crystal  space group  case  functional  remark  magnetic moment [μB/atom]
ZrSnMoO6  Cm  -  LDA  -  0.20
Sc$_{2}$Mn$_{4}$SiGeC$_{2}$  Amm2  [100], [001] shear strain component = +6.75%  r2SCAN+rVV10  -  0.70
PrSCl  P4/nmm  [110], [001] shear strain component = +3.6%  r²SCAN  -  0.67
Hf$_{3}$VSe$_{8}$  R$\bar{3}$m  -  rev-vdW-DF2  doubtful  0.10
FeNi$_{6}$Ge  P4/mmm  under uniaxial strain of +0.8% in the [001] direction  LDA  -  0.65
CrFe2Cu  I4/mmm  -  PBEsol+SOC  doubtful  0.57
Pu2Co  P-62m  +3.6% biaxial strain in the (0001) plane  LDA  -  3.41
LiCrTe$_{2}$  P$\bar{3}$m1  ++− spin pattern  PBEsol  -  0.25
ScMnFe$_{2}$C  P4/mmm  -  HSE03  -  1.49
InNiF$_{6}$  R$\bar{3}$  opposite spins on successive (10$\bar{1}$0) layers  HSEsol  -  0.00
Y2Ni3MnGe4  P-4m2  -0.8% biaxial strain in the (001) plane  r²SCAN  -  0.36
Rb2MnFeC6N6  Fm-3m  +1% uniaxial strain along [111], other dimensions held  AM05  -  0.06
CrOBrCl$_{3}$  P1  with the lattice vectors of MoOBrCl$_{3}$  MVS  -  0.17
Ba$_{2}$VO$_{3}$  C2/m  -  r²SCAN  -  0.00
MnBPb  P2$_{1}$/m  -  optPBE-vdW  -  1.01
HfTi$_{2}$VN$_{4}$  Cm  -  HSE06  -  0.00
Co$_{3}$CuAl$_{3}$  R3m  under uniaxial strain of +3% in the [0001] direction, other dimensions fixed  GAM  -  0.61
Co$_{3}$Pt$_{4}$Cu$_{5}$  P3m1  with the lattice vectors of Co$_{3}$Ag$_{4}$Cu$_{5}$  TM  -  0.49
CoAg2PdIn2  P3m1  -  PBEsol  -  0.18
Ni$_{7}$Ir  P4/mmm  -  HSE06  -  0.88
MnN$_{2}$Se$_{2}$  P$\bar{3}$m1  -  rev-vdW-DF2  -  0.53
Mn$_{4}$Fe$_{3}$Ni  I4/mmm  -  PBEsol  -  1.70
Ti$_{3}$Cu$_{2}$In$_{3}$  P$\bar{6}$2m  +1.6% (0001) biaxial strain  HSE06  -  0.12
BaYFe$_{2}$O$_{5}$  P4/mmm  -  HSE06  not the ground state  1.00